First-principles data

- cubic ordered PbSe0.25S0.75 in Pm-3m, no. 221: r2SCAN+rVV10 incompressibility 59 GPa
- orthorhombic AgRu2O4 in Pnma, no. 62: DFT (r2SCAN) incompressibility 197 GPa
- rhombohedral Ta2WMo2O14 in R-3m, no. 166: hybrid DFT (HSE06) calculated min. direct gap 3.25 eV
- triclinic RbSr2GdSn12O16 in P1, no. 1: DFT (r2SCAN) incompressibility 33 GPa
- orthorhombic CsTbMgTe3 in Cmcm, no. 63: r2SCAN+rVV10, without spin-orbit coupling, averaged at 300 K, over all directions avg. m_h* 0.57 m_0
- Sc4Cu7Be in P-3m1, (10-12) surface: DFT (r2SCAN) surface formation energy 1.59 J m⁻²
- Pb2PtHfSn2O12 in P2/c: r2SCAN+rVV10 calculated band gap 0.64 eV
- Ba4ZnInNb2O12 in P4/mmm: DFT (r2SCAN) ρ 6.56 g/cc, energy above the lowest-energy combination of other phases 46 meV per atom, atomization energy per atom 5.72 eV atom⁻¹, N(E_F) 0.36 per eV per atom